Relaxed structures from a DFT study of these cases:
- a layer of atomic O on the Si-terminated PtSi(011) surface; axes b < a < c, 5.1 O atoms/nm²
- subsurface interstitial O under the Si-terminated PtSi(011) surface; axes b < a < c
- inward diffusion of O at the Si-terminated PtSi(011) surface; axes b < a < c
- outward diffusion of O at the Si-terminated PtSi(011) surface; axes b < a < c
- the transition state for diffusion of O into the Si-terminated PtSi(011) surface; axes b < a < c

They can include metastable forms, forms that only their symmetry keeps from distorting, and reference structures, such as a clean host or a free molecule. Many lattices were held, and may come from another functional. Learned potentials proposed many of the starting structures, and made any amorphous part.

A slab (4 O, 32 Pt and 32 Si atoms), relaxed in rev-vdW-DF2 with the first 20 atoms held:
68
Lattice="8.9815 0 0 -1.863 8.7861 0 0 0 24.9" pbc="T T F"
Si 0.197 2.176 5.5
Si 5.962 3.749 5.5
Si 3.756 6.569 5.5
Si 0.54 8.143 5.5
Pt 2.426 1.629 6.359
Pt 6.959 1.682 6.359
Pt 5.985 6.022 6.359
Pt 1.537 6.075 6.359
Pt -0.69 4.241 6.709
Pt 3.758 4.189 6.709
Pt -1.664 8.582 6.709
Pt 2.869 8.634 6.709
Si 4.755 2.121 7.567
Si 1.539 3.695 7.567
Si -0.667 6.514 7.567
Si 5.098 8.088 7.567
Si 1.659 0.991 8.597
Si 7.425 2.565 8.597
Si 5.218 5.384 8.597
Si 2.002 6.958 8.597
Pt 3.862 0.459 9.492
Pt 8.399 0.52 9.488
Pt 2.977 4.913 9.488
Pt 7.421 4.852 9.492
Pt 5.199 3.039 9.813
Pt 0.734 3.066 9.818
Pt -0.223 7.432 9.813
Pt 4.293 7.459 9.818
Si 6.158 0.94 10.616
Si 2.985 2.566 10.62
Si 0.736 5.333 10.616
Si 6.545 6.959 10.62
Si -0.161 1.418 11.738
Si 6.631 4.256 11.741
Si 3.398 5.81 11.739
Si 1.209 8.649 11.741
Pt -0.147 3.706 12.656
Pt 4.391 3.768 12.651
Pt 3.413 8.1 12.656
Pt -1.031 8.161 12.651
Pt 2.142 1.936 12.771
Pt 6.597 1.897 12.765
Pt 1.175 6.29 12.765
Pt 5.701 6.329 12.771
Si 4.372 1.433 13.724
Si 2.132 4.214 13.722
Si -1.051 5.826 13.724
Si 5.691 8.607 13.721
Si 1.205 0.34 14.96
Si 7.971 3.149 14.963
Si 4.764 4.733 14.961
Si 2.549 7.542 14.963
Pt 5.667 2.574 15.554
Pt 1.289 2.712 15.557
Pt 0.245 6.968 15.554
Pt 4.848 7.105 15.556
Pt 3.45 0.818 15.801
Pt 7.968 0.853 15.796
Pt 2.545 5.246 15.797
Pt 7.009 5.211 15.802
Si 5.786 0.341 16.795
Si 3.497 3.059 16.795
Si 0.364 4.734 16.795
Si 7.056 7.452 16.795
O 4.971 0.19 18.119
O 3.481 3.885 18.122
O -0.459 4.582 18.115
O 7.037 8.279 18.12

A slab (4 O, 32 Pt and 32 Si atoms), relaxed in rev-vdW-DF2 with the first 20 atoms held:
68
Lattice="8.9815 0 0 -1.863 8.7861 0 0 0 24.9" pbc="T T F"
Si 0.197 2.176 5.5
Si 5.962 3.749 5.5
Si 3.756 6.569 5.5
Si 0.54 8.143 5.5
Pt 2.426 1.629 6.359
Pt 6.959 1.682 6.359
Pt 5.985 6.022 6.359
Pt 1.537 6.075 6.359
Pt -0.69 4.241 6.709
Pt 3.758 4.189 6.709
Pt -1.664 8.582 6.709
Pt 2.869 8.634 6.709
Si 4.755 2.121 7.567
Si 1.539 3.695 7.567
Si -0.667 6.514 7.567
Si 5.098 8.088 7.567
Si 1.659 0.991 8.597
Si 7.425 2.565 8.597
Si 5.218 5.384 8.597
Si 2.002 6.958 8.597
Pt 8.392 0.522 9.486
Pt 2.97 4.915 9.486
Pt 3.855 0.458 9.553
Pt 7.414 4.851 9.553
Pt 5.188 3.047 9.739
Pt -0.234 7.44 9.739
Pt 0.74 3.06 9.841
Pt 4.299 7.453 9.841
Si 6.16 0.961 10.588
Si 0.738 5.354 10.588
Si 2.993 2.581 10.67
Si 6.552 6.974 10.671
Si -0.154 1.402 11.754
Si 6.594 4.226 11.776
Si 3.406 5.795 11.754
Si 1.171 8.619 11.776
Pt 4.335 3.696 12.572
Pt -1.087 8.089 12.572
Pt 6.578 1.878 12.75
Pt -0.15 3.686 12.697
Pt 1.156 6.271 12.749
Pt 3.41 8.079 12.697
Pt 2.095 1.882 12.818
Pt 5.655 6.276 12.818
Si 2.152 4.175 13.636
Si 5.712 8.568 13.636
Si 4.336 1.431 13.68
Si -1.086 5.824 13.68
Si 7.936 3.205 14.911
Si 2.514 7.598 14.911
Pt 5.578 2.717 15.391
Pt 0.156 7.11 15.392
Pt 7.912 0.893 15.66
Pt 2.489 5.287 15.659
Pt 4.731 7.129 15.85
Pt 3.448 0.849 15.891
Pt 1.171 2.736 15.85
Pt 7.007 5.242 15.892
Si 1.229 0.472 16.562
Si 4.788 4.865 16.562
Si 3.377 3.076 16.686
Si 6.936 7.469 16.686
Si 5.751 0.543 16.805
Si 0.329 4.936 16.805
O 4.114 4.009 17.884
O -1.309 8.402 17.885
O 5.784 0.703 18.35
O 0.362 5.096 18.35

A slab (4 O, 32 Pt and 32 Si atoms), relaxed in rev-vdW-DF2 with the first 20 atoms held:
68
Lattice="8.9815 0 0 -1.863 8.7861 0 0 0 24.9" pbc="T T F"
Si 0.197 2.176 5.5
Si 5.962 3.749 5.5
Si 3.756 6.569 5.5
Si 0.54 8.143 5.5
Pt 2.426 1.629 6.359
Pt 6.959 1.682 6.359
Pt 5.985 6.022 6.359
Pt 1.537 6.075 6.359
Pt -0.69 4.241 6.709
Pt 3.758 4.189 6.709
Pt -1.664 8.582 6.709
Pt 2.869 8.634 6.709
Si 4.755 2.121 7.567
Si 1.539 3.695 7.567
Si -0.667 6.514 7.567
Si 5.098 8.088 7.567
Si 1.659 0.991 8.597
Si 7.425 2.565 8.597
Si 5.218 5.384 8.597
Si 2.002 6.958 8.597
Pt 3.855 0.468 9.493
Pt 8.4 0.518 9.497
Pt 7.42 4.846 9.504
Pt 2.982 4.907 9.481
Pt 5.198 3.032 9.815
Pt 0.732 3.065 9.825
Pt -0.226 7.433 9.805
Pt 4.284 7.468 9.8
Si 6.164 0.939 10.631
Si 2.977 2.566 10.638
Si 0.744 5.338 10.602
Si 6.537 6.962 10.61
Si -0.163 1.409 11.745
Si 6.618 4.235 11.741
Si 3.414 5.824 11.724
Si 1.224 8.667 11.742
Pt 4.371 3.751 12.625
Pt 3.431 8.125 12.639
Pt -0.161 3.681 12.703
Pt 1.205 6.296 12.744
Pt -0.999 8.192 12.672
Pt 2.127 1.941 12.819
Pt 6.607 1.88 12.802
Pt 5.717 6.343 12.754
Si -1.039 5.835 13.611
Si 4.371 1.434 13.741
Si 2.114 4.206 13.711
Si 5.733 8.601 13.81
Si 4.693 4.7 14.931
Si 2.556 7.544 14.934
Si 1.162 0.367 15.02
Si 7.91 3.066 14.981
Pt 0.254 7.012 15.405
Pt 4.794 7.093 15.461
Pt 5.625 2.56 15.594
Pt 6.955 5.226 15.642
Pt 1.21 2.72 15.707
Pt 3.433 0.817 15.811
Pt 2.494 5.213 15.788
Pt 7.991 0.848 15.913
Si 0.24 4.81 16.66
Si 5.8 0.26 16.8
Si 3.467 3.061 16.846
Si -1.16 6.882 17.349
O 7.017 8.064 17.969
O 4.974 0.048 18.112
O -0.405 5.533 18.065
O 3.566 3.753 18.239

A slab (4 O, 32 Pt and 32 Si atoms), relaxed in rev-vdW-DF2 with the first 20 atoms held:
68
Lattice="8.9815 0 0 -1.863 8.7861 0 0 0 24.9" pbc="T T F"
Si 0.197 2.176 5.5
Si 5.962 3.749 5.5
Si 3.756 6.569 5.5
Si 0.54 8.143 5.5
Pt 2.426 1.629 6.359
Pt 6.959 1.682 6.359
Pt 5.985 6.022 6.359
Pt 1.537 6.075 6.359
Pt -0.69 4.241 6.709
Pt 3.758 4.189 6.709
Pt -1.664 8.582 6.709
Pt 2.869 8.634 6.709
Si 4.755 2.121 7.567
Si 1.539 3.695 7.567
Si -0.667 6.514 7.567
Si 5.098 8.088 7.567
Si 1.659 0.991 8.597
Si 7.425 2.565 8.597
Si 5.218 5.384 8.597
Si 2.002 6.958 8.597
Pt 3.863 0.472 9.491
Pt 8.398 0.52 9.535
Pt 2.972 4.926 9.543
Pt 7.425 4.854 9.484
Pt 5.194 3.041 9.817
Pt 0.74 3.073 9.777
Pt -0.216 7.439 9.831
Pt 4.289 7.463 9.756
Si 2.974 2.554 10.637
Si 0.731 5.34 10.648
Si 6.531 6.946 10.604
Si 6.141 0.932 10.66
Si -0.133 1.441 11.743
Si 6.603 4.253 11.721
Si 3.407 5.857 11.765
Si 1.243 8.655 11.76
Pt -0.131 3.737 12.567
Pt 4.349 3.768 12.617
Pt 3.468 8.143 12.598
Pt -0.999 8.179 12.682
Pt 2.177 1.932 12.816
Pt 6.602 1.928 12.834
Pt 1.191 6.333 12.789
Pt 5.723 6.319 12.776
Si 2.125 4.255 13.698
Si -1.007 5.871 13.7
Si 5.702 8.616 13.662
Si 4.414 1.345 13.795
Si 7.836 3.164 14.813
Si 1.096 0.355 14.945
Si 4.658 4.796 14.89
Pt 4.7 7.154 15.413
Pt 1.185 2.79 15.482
Pt 5.466 2.688 15.564
Pt 7.888 0.862 15.724
Pt 6.98 5.251 15.75
Pt 3.27 0.846 15.788
Pt 2.427 5.361 15.799
Pt 0.112 7.104 16.026
Si 2.554 7.695 16.461
Si 0.201 4.677 16.648
Si 6.775 7.458 16.743
Si 3.358 3.082 16.769
O 6.74 1.336 17.627
Si 4.68 8.537 17.726
O 3.17 7.967 18.04
O 3.267 3.619 18.23
O 6.038 7.701 18.244

A slab (4 O, 32 Pt and 32 Si atoms), relaxed in rev-vdW-DF2 with the first 20 atoms held:
68
Lattice="8.9815 0 0 -1.863 8.7861 0 0 0 24.9" pbc="T T F"
Si 0.197 2.176 5.5
Si 5.962 3.749 5.5
Si 3.756 6.569 5.5
Si 0.54 8.143 5.5
Pt 2.426 1.629 6.359
Pt 6.959 1.682 6.359
Pt 5.985 6.022 6.359
Pt 1.537 6.075 6.359
Pt -0.69 4.241 6.709
Pt 3.758 4.189 6.709
Pt -1.664 8.582 6.709
Pt 2.869 8.634 6.709
Si 4.755 2.121 7.567
Si 1.539 3.695 7.567
Si -0.667 6.514 7.567
Si 5.098 8.088 7.567
Si 1.659 0.991 8.597
Si 7.425 2.565 8.597
Si 5.218 5.384 8.597
Si 2.002 6.958 8.597
Pt 3.857 0.463 9.493
Pt 8.401 0.517 9.497
Pt 2.979 4.91 9.497
Pt 7.416 4.856 9.493
Pt 5.196 3.033 9.811
Pt 0.731 3.073 9.804
Pt -0.226 7.426 9.811
Pt 4.29 7.466 9.804
Si 6.168 0.945 10.63
Si 2.974 2.565 10.635
Si 0.746 5.338 10.63
Si 6.533 6.958 10.635
Si -0.153 1.425 11.732
Si 6.627 4.25 11.727
Si 3.407 5.818 11.732
Si 1.205 8.643 11.727
Pt 4.399 3.771 12.629
Pt -1.023 8.164 12.629
Pt -0.14 3.722 12.65
Pt 3.419 8.116 12.65
Pt 2.135 1.932 12.802
Pt 6.634 1.895 12.807
Pt 1.212 6.288 12.807
Pt 5.694 6.325 12.802
Si 4.382 1.454 13.641
Si -1.04 5.847 13.641
Si 2.157 4.173 13.775
Si 5.717 8.566 13.775
Si 7.905 3.112 14.921
Si 2.483 7.505 14.921
Si 1.08 0.309 15.009
Si 4.64 4.702 15.009
Pt 5.617 2.597 15.506
Pt 1.171 2.716 15.537
Pt 0.196 6.99 15.506
Pt 4.73 7.11 15.537
Pt 3.37 0.831 15.654
Pt 6.929 5.224 15.654
Pt 7.916 0.881 15.814
Pt 2.494 5.274 15.814
Si 5.734 0.31 16.636
Si 0.312 4.703 16.636
Si 4.301 2.28 17.512
Si -1.12 6.673 17.511
O 5.092 0.884 18.092
O -0.329 5.277 18.092
O 3.471 3.314 18.305
O 7.032 7.708 18.304

A slab (4 O, 32 Pt and 32 Si atoms), relaxed in rev-vdW-DF2 with the first 20 atoms held:
68
Lattice="8.9815 0 0 -1.863 8.7861 0 0 0 24.9" pbc="T T F"
Si 0.197 2.176 5.5
Si 5.962 3.749 5.5
Si 3.756 6.569 5.5
Si 0.54 8.143 5.5
Pt 2.426 1.629 6.359
Pt 6.959 1.682 6.359
Pt 5.985 6.022 6.359
Pt 1.537 6.075 6.359
Pt -0.69 4.241 6.709
Pt 3.758 4.189 6.709
Pt -1.664 8.582 6.709
Pt 2.869 8.634 6.709
Si 4.755 2.121 7.567
Si 1.539 3.695 7.567
Si -0.667 6.514 7.567
Si 5.098 8.088 7.567
Si 1.659 0.991 8.597
Si 7.425 2.565 8.597
Si 5.218 5.384 8.597
Si 2.002 6.958 8.597
Pt 3.858 0.471 9.496
Pt 8.397 0.53 9.518
Pt 7.416 4.843 9.543
Pt 2.978 4.901 9.475
Pt 5.196 3.028 9.807
Pt 0.725 3.057 9.828
Pt -0.236 7.442 9.767
Pt 4.298 7.468 9.788
Si 2.972 2.562 10.636
Si 0.729 5.34 10.571
Si 6.179 0.952 10.651
Si 6.543 6.976 10.659
Si 3.386 5.826 11.705
Si 1.166 8.632 11.721
Si -0.155 1.376 11.8
Si 6.622 4.212 11.774
Pt 3.427 8.142 12.534
Pt 4.36 3.755 12.593
Pt -1.047 8.097 12.648
Pt 1.152 6.255 12.726
Pt 2.097 1.898 12.779
Pt 5.677 6.324 12.805
Pt 6.619 1.834 12.867
Pt -0.229 3.626 12.867
Si 4.367 1.463 13.642
Si 2.06 4.156 13.638
Si -1.095 5.799 13.68
Si 5.844 8.597 13.882
Si 2.426 7.6 14.68
Si 4.742 4.728 14.907
Si 7.78 3.144 15.16
Pt 0.186 7.199 15.316
Pt 4.628 7.134 15.441
Pt 3.168 0.971 15.602
Pt 5.479 2.538 15.64
Pt 2.47 5.212 15.648
Pt 6.969 5.357 15.778
Pt 7.733 0.848 16.014
Pt 1.015 2.783 16.005
Si 0.954 0.284 16.51
Si 5.321 0.115 16.696
Si 0.238 5.071 16.691
Si 3.355 3.141 16.821
Si 0.89 7.518 17.619
O 2.425 8.122 17.852
O -0.339 8.553 18.047
O 0.638 5.943 18.114
O 3.639 3.502 18.308

A slab (4 O, 32 Pt and 32 Si atoms), relaxed in rev-vdW-DF2 with the first 20 atoms held:
68
Lattice="8.9815 0 0 -1.863 8.7861 0 0 0 24.9" pbc="T T F"
Si 0.197 2.176 5.5
Si 5.962 3.749 5.5
Si 3.756 6.569 5.5
Si 0.54 8.143 5.5
Pt 2.426 1.629 6.359
Pt 6.959 1.682 6.359
Pt 5.985 6.022 6.359
Pt 1.537 6.075 6.359
Pt -0.69 4.241 6.709
Pt 3.758 4.189 6.709
Pt -1.664 8.582 6.709
Pt 2.869 8.634 6.709
Si 4.755 2.121 7.567
Si 1.539 3.695 7.567
Si -0.667 6.514 7.567
Si 5.098 8.088 7.567
Si 1.659 0.991 8.597
Si 7.425 2.565 8.597
Si 5.218 5.384 8.597
Si 2.002 6.958 8.597
Pt 3.851 0.459 9.53
Pt 8.401 0.512 9.478
Pt 2.972 4.911 9.486
Pt 7.411 4.859 9.52
Pt 5.192 3.041 9.752
Pt 0.735 3.063 9.816
Pt -0.234 7.425 9.79
Pt 4.293 7.453 9.833
Si 6.168 0.955 10.589
Si 0.749 5.341 10.615
Si 2.984 2.583 10.679
Si 6.546 6.984 10.67
Si -0.167 1.403 11.739
Si 6.576 4.249 11.74
Si 3.4 5.793 11.753
Si 1.162 8.627 11.751
Pt -0.162 3.732 12.602
Pt 4.349 3.709 12.577
Pt 6.614 1.877 12.744
Pt -1.069 8.14 12.667
Pt 3.39 8.1 12.667
Pt 1.196 6.259 12.777
Pt 5.643 6.316 12.791
Pt 2.083 1.914 12.856
Si 4.362 1.439 13.628
Si -1.097 5.807 13.639
Si 2.215 4.184 13.762
Si 5.643 8.545 13.808
Si 7.821 3.278 14.847
Si 2.444 7.724 14.935
Si 1.04 0.475 15.023
Pt 5.515 2.795 15.318
Pt 0.113 7.101 15.357
Pt 1.093 2.906 15.594
Pt 3.31 1.038 15.708
Pt 7.85 1.036 15.742
Pt 6.772 5.357 15.718
Pt 2.444 5.451 15.722
Pt 4.605 7.263 15.811
Si 4.574 4.784 16.479
Si 0.246 4.913 16.554
Si 5.697 0.587 16.679
Si -1.243 6.836 17.424
Si 4.085 2.387 17.466
O 4.247 3.961 17.962
O -0.302 5.517 18.017
O 5.168 1.275 18.141
O 7.186 8.001 18.276

A slab (4 O, 32 Pt and 32 Si atoms), relaxed in rev-vdW-DF2 with the first 20 atoms held:
68
Lattice="8.9815 0 0 -1.863 8.7861 0 0 0 24.9" pbc="T T F"
Si 0.197 2.176 5.5
Si 5.962 3.749 5.5
Si 3.756 6.569 5.5
Si 0.54 8.143 5.5
Pt 2.426 1.629 6.359
Pt 6.959 1.682 6.359
Pt 5.985 6.022 6.359
Pt 1.537 6.075 6.359
Pt -0.69 4.241 6.709
Pt 3.758 4.189 6.709
Pt -1.664 8.582 6.709
Pt 2.869 8.634 6.709
Si 4.755 2.121 7.567
Si 1.539 3.695 7.567
Si -0.667 6.514 7.567
Si 5.098 8.088 7.567
Si 1.659 0.991 8.597
Si 7.425 2.565 8.597
Si 5.218 5.384 8.597
Si 2.002 6.958 8.597
Pt 3.858 0.469 9.506
Pt 8.399 0.519 9.499
Pt 7.429 4.847 9.483
Pt 2.973 4.92 9.52
Pt 5.191 3.038 9.81
Pt 0.739 3.077 9.812
Pt -0.218 7.435 9.796
Pt 4.285 7.469 9.795
Si 6.154 0.936 10.621
Si 6.537 6.941 10.603
Si 2.966 2.558 10.667
Si 0.744 5.349 10.651
Si -0.126 1.468 11.718
Si 6.64 4.227 11.72
Si 3.404 5.84 11.746
Si 1.254 8.687 11.758
Pt 4.367 3.762 12.587
Pt -0.989 8.192 12.577
Pt -0.111 3.731 12.677
Pt 3.425 8.113 12.729
Pt 6.623 1.891 12.764
Pt 1.21 6.335 12.847
Pt 5.724 6.281 12.753
Pt 2.177 1.938 12.877
Si -1.003 5.912 13.621
Si 5.765 8.58 13.659
Si 4.407 1.503 13.775
Si 2.139 4.222 13.85
Si 7.933 3.068 14.937
Si 1.14 0.255 14.991
Si 4.601 4.492 14.982
Si 2.386 7.401 14.967
Pt 4.716 7.034 15.332
Pt 6.831 5.132 15.496
Pt 5.679 2.481 15.619
Pt 1.196 2.658 15.59
Pt 7.945 0.812 15.721
Pt 0.12 6.895 15.686
Pt 3.438 0.725 15.771
Pt 2.594 5.168 15.988
Si 5.725 0.272 16.61
Si 0.389 4.608 16.736
Si 7.541 6.232 17.452
Si 4.662 6.798 17.74
O 3.68 5.576 17.996
O -0.494 5.019 18.14
O 4.06 8.33 18.107
O 6.25 6.717 18.338

A slab (4 O, 32 Pt and 32 Si atoms), relaxed in rev-vdW-DF2 with the first 20 atoms held:
68
Lattice="8.9815 0 0 -1.863 8.7861 0 0 0 24.9" pbc="T T F"
Si 0.197 2.176 5.5
Si 5.962 3.749 5.5
Si 3.756 6.569 5.5
Si 0.54 8.143 5.5
Pt 2.426 1.629 6.359
Pt 6.959 1.682 6.359
Pt 5.985 6.022 6.359
Pt 1.537 6.075 6.359
Pt -0.69 4.241 6.709
Pt 3.758 4.189 6.709
Pt -1.664 8.582 6.709
Pt 2.869 8.634 6.709
Si 4.755 2.121 7.567
Si 1.539 3.695 7.567
Si -0.667 6.514 7.567
Si 5.098 8.088 7.567
Si 1.659 0.991 8.597
Si 7.425 2.565 8.597
Si 5.218 5.384 8.597
Si 2.002 6.958 8.597
Pt 3.852 0.465 9.549
Pt 8.393 0.516 9.475
Pt 2.971 4.909 9.475
Pt 7.411 4.858 9.549
Pt 5.194 3.04 9.746
Pt -0.228 7.433 9.746
Pt 0.731 3.06 9.836
Pt 4.29 7.453 9.836
Si 6.167 0.956 10.605
Si 0.745 5.349 10.605
Si 2.988 2.587 10.672
Si 6.547 6.98 10.672
Si -0.175 1.393 11.754
Si 6.565 4.219 11.758
Si 3.384 5.786 11.754
Si 1.143 8.612 11.758
Pt 4.32 3.696 12.582
Pt -1.102 8.089 12.582
Pt -0.171 3.716 12.665
Pt 3.388 8.109 12.665
Pt 2.057 1.89 12.8
Pt 6.608 1.864 12.771
Pt 1.185 6.257 12.771
Pt 5.616 6.284 12.8
Si 4.309 1.428 13.63
Si -1.113 5.821 13.63
Si 2.155 4.129 13.747
Si 5.714 8.522 13.747
Si 7.856 3.389 14.909
Si 2.434 7.782 14.909
Pt 5.505 2.846 15.257
Pt 0.083 7.239 15.257
Pt 7.878 1.104 15.632
Pt 2.455 5.497 15.632
Pt 3.231 1.068 15.791
Pt 1.068 2.918 15.78
Pt 6.79 5.461 15.791
Pt 4.628 7.311 15.78
Si 1.014 0.457 16.434
Si 4.573 4.85 16.434
Si 5.759 0.617 16.585
Si 0.337 5.01 16.585
Si 4.28 2.476 17.335
Si -1.142 6.869 17.335
O 4.254 4.014 17.928
O -1.168 8.407 17.928
O 5.296 1.342 18.06
O -0.126 5.735 18.06

A slab (4 O, 32 Pt and 32 Si atoms), relaxed in rev-vdW-DF2 with the first 20 atoms held:
68
Lattice="8.9815 0 0 -1.863 8.7861 0 0 0 24.9" pbc="T T F"
Si 0.197 2.176 5.5
Si 5.962 3.749 5.5
Si 3.756 6.569 5.5
Si 0.54 8.143 5.5
Pt 2.426 1.629 6.359
Pt 6.959 1.682 6.359
Pt 5.985 6.022 6.359
Pt 1.537 6.075 6.359
Pt -0.69 4.241 6.709
Pt 3.758 4.189 6.709
Pt -1.664 8.582 6.709
Pt 2.869 8.634 6.709
Si 4.755 2.121 7.567
Si 1.539 3.695 7.567
Si -0.667 6.514 7.567
Si 5.098 8.088 7.567
Si 1.659 0.991 8.597
Si 7.425 2.565 8.597
Si 5.218 5.384 8.597
Si 2.002 6.958 8.597
Pt 3.858 0.45 9.507
Pt 8.4 0.512 9.479
Pt 2.974 4.916 9.504
Pt 7.406 4.869 9.515
Pt 5.21 3.041 9.756
Pt 0.729 3.076 9.792
Pt -0.239 7.418 9.811
Pt 4.289 7.453 9.824
Si 6.171 0.944 10.611
Si 2.989 2.573 10.614
Si 0.734 5.329 10.643
Si 6.529 6.985 10.687
Si -0.181 1.42 11.734
Si 1.163 8.614 11.736
Si 6.619 4.299 11.767
Si 3.41 5.822 11.766
Pt 4.391 3.724 12.525
Pt -0.154 3.748 12.619
Pt -1.084 8.169 12.642
Pt 2.106 1.917 12.735
Pt 3.384 8.102 12.683
Pt 6.638 1.875 12.775
Pt 1.176 6.27 12.792
Pt 5.664 6.358 12.827
Si 4.362 1.453 13.56
Si 2.293 4.22 13.717
Si -1.103 5.879 13.74
Si 5.586 8.562 14.001
Si 7.739 3.219 14.814
Si 0.927 0.287 15.02
Si 2.432 7.65 15.001
Pt 5.49 2.688 15.286
Pt 1.057 2.783 15.295
Pt 0.12 7.025 15.511
Pt 3.21 0.965 15.553
Pt 6.746 5.244 15.741
Pt 2.392 5.362 15.744
Pt 4.563 7.294 15.919
Pt 7.936 1.031 16.179
Si 4.483 4.573 16.471
Si 0.077 4.824 16.529
Si 5.552 0.691 16.763
Si 3.381 2.151 17.638
Si 0.441 2.366 17.612
O 3.918 3.713 17.833
O 0.037 3.969 17.986
O 4.627 1.115 18.137
O 1.893 2 18.387

A slab (4 O, 32 Pt and 32 Si atoms), relaxed in rev-vdW-DF2 with the first 20 atoms held:
68
Lattice="8.9815 0 0 -1.863 8.7861 0 0 0 24.9" pbc="T T F"
Si 0.197 2.176 5.5
Si 5.962 3.749 5.5
Si 3.756 6.569 5.5
Si 0.54 8.143 5.5
Pt 2.426 1.629 6.359
Pt 6.959 1.682 6.359
Pt 5.985 6.022 6.359
Pt 1.537 6.075 6.359
Pt -0.69 4.241 6.709
Pt 3.758 4.189 6.709
Pt -1.664 8.582 6.709
Pt 2.869 8.634 6.709
Si 4.755 2.121 7.567
Si 1.539 3.695 7.567
Si -0.667 6.514 7.567
Si 5.098 8.088 7.567
Si 1.659 0.991 8.597
Si 7.425 2.565 8.597
Si 5.218 5.384 8.597
Si 2.002 6.958 8.597
Pt 3.852 0.461 9.54
Pt 8.391 0.518 9.474
Pt 2.977 4.909 9.479
Pt 7.406 4.862 9.556
Pt -0.238 7.434 9.748
Pt 5.194 3.038 9.752
Pt 0.73 3.062 9.825
Pt 4.29 7.454 9.827
Si 6.167 0.953 10.608
Si 0.744 5.347 10.61
Si 2.984 2.587 10.663
Si 6.537 6.98 10.687
Si -0.194 1.387 11.758
Si 6.567 4.23 11.774
Si 3.416 5.824 11.75
Si 1.138 8.619 11.756
Pt 4.311 3.717 12.565
Pt -1.12 8.108 12.571
Pt 3.41 8.144 12.63
Pt -0.194 3.693 12.662
Pt 2.053 1.886 12.785
Pt 6.614 1.859 12.758
Pt 1.218 6.256 12.76
Pt 5.649 6.313 12.837
Si 4.32 1.453 13.639
Si -1.073 5.805 13.644
Si 2.115 4.143 13.706
Si 5.682 8.552 13.898
Si 2.453 7.864 14.883
Si 7.84 3.507 15.017
Pt 0.108 7.37 15.09
Pt 5.547 2.897 15.172
Pt 1.029 2.898 15.607
Pt 2.496 5.543 15.564
Pt 6.76 5.578 15.741
Pt 3.221 1.122 15.775
Pt 7.881 1.13 15.835
Pt 4.508 7.551 16
Si 1.026 0.3 16.502
Si 4.625 4.952 16.473
Si 5.565 1.002 16.72
Si -0.616 6.541 17.174
Si 1.435 4.366 17.338
Si 3.789 2.886 17.38
O -0.855 8.034 17.895
O 0.386 5.471 18.019
O 4.931 1.816 18.099
O 2.502 3.551 18.335

A slab (4 O, 32 Pt and 32 Si atoms), relaxed in rev-vdW-DF2 with the first 20 atoms held:
68
Lattice="8.9815 0 0 -1.863 8.7861 0 0 0 24.9" pbc="T T F"
Si 0.197 2.176 5.5
Si 5.962 3.749 5.5
Si 3.756 6.569 5.5
Si 0.54 8.143 5.5
Pt 2.426 1.629 6.359
Pt 6.959 1.682 6.359
Pt 5.985 6.022 6.359
Pt 1.537 6.075 6.359
Pt -0.69 4.241 6.709
Pt 3.758 4.189 6.709
Pt -1.664 8.582 6.709
Pt 2.869 8.634 6.709
Si 4.755 2.121 7.567
Si 1.539 3.695 7.567
Si -0.667 6.514 7.567
Si 5.098 8.088 7.567
Si 1.659 0.991 8.597
Si 7.425 2.565 8.597
Si 5.218 5.384 8.597
Si 2.002 6.958 8.597
Pt 3.841 0.48 9.528
Pt 8.388 0.508 9.494
Pt 2.988 4.915 9.499
Pt 7.373 4.846 9.574
Pt 0.747 3.041 9.756
Pt 5.186 3.026 9.81
Pt -0.236 7.41 9.784
Pt 4.295 7.461 9.793
Si 0.755 5.338 10.643
Si 6.175 0.952 10.672
Si 2.985 2.648 10.679
Si 6.525 6.969 10.713
Si -0.192 1.363 11.743
Si 1.103 8.608 11.729
Si 6.368 4.185 11.782
Si 3.372 5.795 11.757
Pt -0.337 3.762 12.283
Pt 3.382 8.136 12.521
Pt -1.131 8.056 12.64
Pt 2.061 1.853 12.678
Pt 6.64 1.819 12.892
Pt 4.158 3.771 12.862
Pt 1.211 6.241 12.855
Pt 5.608 6.271 12.873
Si -1.087 5.729 13.618
Si 4.265 1.388 13.676
Si 5.763 8.549 13.862
Si 2.219 4.463 14.214
O 1.061 3.35 14.737
Si -0.678 3.274 14.774
Si 2.518 7.597 14.75
Pt 5.471 2.734 15.318
Pt 0.105 7.142 15.266
Pt 6.878 5.13 15.693
Pt 4.738 7.37 15.724
Pt 3.396 0.712 15.778
Pt 8.037 1.132 15.771
Pt 2.63 5.665 16.206
Si 5.832 0.679 16.629
Si 0.987 0.051 16.71
Si 4.737 4.698 16.67
Si -0.847 6.304 17.26
Pt 1.776 2.136 17.517
Si 4.105 2.449 17.509
Si 1.293 4.361 17.622
O -1.203 7.738 18.006
O 5.286 1.314 18.092
O 0.024 5.268 18.226
